Simulation summary

In3P2As(100) surface in Pmn2_1, 4.2 Å film by r²SCAN => IP 5.52 eV
strontium magnesium selenide (SrMgSe2) in R-3m, (11-20) face, 10.3 Å film by PBEsol => IP 4.25 eV